Simulation summary

Si DB backed by three O atoms near the Si0.5Ge0.5(001)/SiO2 interface, Si0.5Ge0.5 strained to Si, 3.6 Å into the amorphous SiO2 from interface 2, total charge 0, reaction: Si-H + H2O → Si-OH + H2 by HISS (remark: one path at one site in one model; an end point may not be fully relaxed; not checked against measurements) => E_rel of the initial state (ref. charge-neutral passivated site alone and free H2O) -0.17 eV, energy of the activated complex (ref. charge-neutral passivated site alone and free H2O) 1.52 eV
C dangling bond (three Si back bonds) near the interface of SiO2 with the polar faces of 4H-SiC, 0.8 Å into the 4H-SiC from interface 2, the C face, (000-1), of 4H-SiC against SiO2, total charge 0, reaction: C-H + H2O → C-OH + H2 by HSE06 (remark: one path at one site in one model; not checked against measurements) => E_rel of the initial state (ref. charge-neutral passivated site alone and free H2O) -0.11 eV, ΔE of the final state (reference: passivated site alone at q = 0 and free H2O) 2.30 eV
silicon dangling bond with back bonds to two oxygen atoms and one silicon atom near the interface of SiO2 with Si0.75Ge0.25(110) strained to match the silicon lattice, 1.4 Å into the amorphous SiO2 from interface 1, total charge 0, reaction: Si-Cl + H2O → Si-OH + HCl by r2SCAN+rVV10 (remark: one path at one site in one model; not checked against measurements) => E_rel of the initial state (ref. charge-neutral passivated site alone and free H2O) -0.47 eV, ΔE of the final state (reference: passivated site alone at q = 0 and free H2O) -0.50 eV
Ga dangling bond back-bonded to three N atoms near the interface of SiO2 on the polar faces of Al0.25Ga0.75N, 0.6 Å into the Al0.25Ga0.75N from interface 1, the metal face, (0001), of Al0.25Ga0.75N against SiO2, total charge 0, reaction: among the atoms of Ga-H + H2O, a step that breaks Ga-H, Ga-O and O-H and forms Al-O, Ga-O and H-H by HISS (remark: one path at one site in one model; may include a change elsewhere in the stack; not checked against measurements) => E_rel of the initial state (ref. charge-neutral passivated site alone and free H2O) -1.60 eV, ΔE of the final state (reference: passivated site alone at q = 0 and free H2O) -0.46 eV